At the GLLB-SC level, cubic double perovskite Sr2AlTaO6 shows a calculated band gap of 6.29 eV.
At the M06-SX level, orthorhombic Cu2FeSiSe4 (Fmm2, #42) shows a calculated band gap of 2.20 eV.
According to DFT (PBEsol), rhombohedral Hf2V3Co (R-3m, #166) (+2% uniaxial strain along [11-20], other dimensions held) (remark: without LO-TO splitting) has a top optical phonon of 319 cm-1.
According to DFT-LDA, hexagonal LaAgSb (P6_3/mmc, #194) has a volume of 25.0 Å³/atom.